DFT-PBE gives ordered Ge₀.₂Si₀.₈C (I4̄m2) a volumetric mass density of 3.759 g/cm^3, a mean nearest-neighbor separation of 1.908 Å, a unit-cell edge length a of 3.129 Å, a c of 22.11 Å and an average of the 4 shortest interatomic distances from the Ge site of 1.969 Å.
DFT-PBE predicts that TiTaAl6 (C2/m) has a density of states within about 0.2 eV of the Fermi energy of 0.310 states/eV per atom.
DFT-PBEsol predicts that Ba₂CeZrO₆ (P4/mmm) (+1.2% uniaxial strain along [110]) has a mean strain normal to the load axis of -0.277 %.
vdW-DF predicts that ordered W₀.₅Mo₀.₅Se₂ (P6̄m2) has a directionally averaged hole effective mass (harmonic mean) of 0.867 m_0.
HSE06@PBE predicts that Mg3Zn5O8 (Pm) (+2% biaxial strain in the (001) plane) has a theoretical bandgap energy of 3.18 eV.
PET-OMat-S (machine-learned potential) gives TmVO4 (I41/amd) (-2% uniaxial strain along [110]) a strain energy of 1.244 meV/atom and a uniaxial normal stress (compression negative) of -1.503 GPa.
DFT (LDA) gives Fe₂CoPd (P4/mmm) a softest optical mode frequency at q = 0 (negative if unstable) of 136.8 cm-1.
DFT-PBEsol gives ordered Ge₀.₈Si₀.₂ (Imma) (-3% biaxial strain in the (010) plane, other dimensions held) a mean nearest-neighbor separation of 2.371 Å, a shortest Ge–neighbor distance in the first coordination shell of 2.351 Å and a first-shell Ge bond distance (max.) of 2.412 Å.
LAK gives In4SbP3 (P-43m) a mean atomic volume of 29.2 Å³/atom.
rev-vdW-DF2 predicts that a sheet of HfMoS4 has a density of states within about 0.2 eV of the Fermi energy of 0.524 states/eV per atom.
DFT-PBEsol gives BaSi (Cmcm) a softest optical mode frequency at q = 0 (negative if unstable) of 75.87 cm-1.
DFT-r2SCAN gives CdMnSeTe (Cm) a mean atomic volume of 30.1 Å³/atom.
HSE06@PBE predicts that Ba₂ZrPbO₆ (P4/mmm) (+1% biaxial strain in the (110) plane) (remark: doubtful: the step to a band edge, which was taken from another method's bands, may not hold here) has a theoretical bandgap energy of 2.57 eV.
DFT-PBE predicts that CdZnO2 (Cm) has a shortest O–neighbor distance in the first coordination shell of 1.985 Å and a first-shell O bond distance (max.) of 2.225 Å.
HSE06@PBE predicts that ordered GaTe₀.₂₅Se₀.₇₅ (P3m1) (-1.5% uniaxial strain along [1-100]) has a theoretical bandgap energy of 1.10 eV.
r²SCAN+rVV10 gives CrMnBi₂ (P3̄m1) (on the lattice of CrMnSb2) a density of states within about 0.2 eV of the Fermi energy of 0.425 states/eV per atom, an average band velocity magnitude at EF of 6.034 10⁵ m/s, a spin polarization near the Fermi level of 26.29 % and a max. atomic spin moment ms of 3.688 μB.
PBE+D3(BJ) predicts that Nb₂O₅ (Pmmn) has a structural energy difference relative to the Pbam form of -75.06 meV/atom.
PBE0@PBE gives HfGeO₄ (P4̄m2) a theoretical bandgap energy of 3.10 eV.
MACE-MPA-0 (machine-learned potential) gives Ni3Zn4 (C2/m) a Voigt–Reuss–Hill shear modulus of 17.01 GPa, an isotropic Young's modulus in the Voigt–Reuss–Hill (VRH) scheme of 47.04 GPa, a polycrystalline Poisson's ratio ν (Hill average) of 0.383, an aggregate compressional wave velocity VP of 3.549 km s⁻¹, an aggregate shear-wave velocity VS of 1.545 km s⁻¹ and an elastic Debye temperature θD of 212.7 K.
DFT-PBEsol gives Au2Cu2In3Sn (Pmm2) a density of states within about 0.2 eV of the Fermi energy of 0.333 states/eV per atom.
DFT-PBE predicts that cubic CaVO₃ (at 2.5 GPa) has a net spin moment of 0.06 μB per atom.
DFT-PBE gives Y₂SeTe₂ (P6̄m2) a mean atomic volume of 36.1 Å³/atom.
DFT-PBEsol predicts that Mg7La (P4/mmm) has a bulk elastic modulus of 37 GPa.
DFT-r2SCAN gives BaPbTi2O6 (P4/mmm) a volumetric mass density of 7.123 g/cm^3, a mean nearest-neighbor separation of 2.141 Å, a unit-cell edge length a of 3.971 Å, a c of 7.929 Å and an average of the 12 shortest interatomic distances from the Ba site of 2.820 Å.
EAM (force field) gives FePt₃Ni₂ (Pmmm) (+1% biaxial strain in the (001) plane) a strain energy of 2.127 meV/atom and a mean in-plane stress (negative in compression) of 2.694 GPa.
DFT-PBEsol predicts that HfNiGe (P4/nmm) has a density of states within about 0.2 eV of the Fermi energy of 0.454 states/eV per atom.
revPBE gives GaAlNSb (Pmm2) (remark: doubtful: it includes the strain energy of another functional's geometry) a ΔHf of -0.06 eV/atom.
PET-OMat-S (machine-learned potential) predicts that MgZn3O4 (Amm2) (-1.6% uniaxial strain along [010]) has a strain energy of 1.196 meV/atom and a uniaxial normal stress (compression negative) of -1.950 GPa.
HSE06@PBE gives a 2D form of ordered In₀.₅Ga₀.₅S (+1.5% biaxial strain in its plane) a theoretical bandgap energy of 2.64 eV.
DFT (LDA) gives a 2D form of CuBr (on the lattice of CuI) a softest optical mode frequency at q = 0 (negative if unstable) of 16.41 cm-1.
MACE-MPA-0 (machine-learned potential) gives Ni₆ZnAlC₂ (P4/mmm) a bulk elastic modulus of 182 GPa.
PET-MAD-S 1.6 (machine-learned potential) predicts that SrCaHf2O6 (I-42m) (-2.4% biaxial strain in the (001) plane) has a mean atomic volume of 12.8 Å³/atom.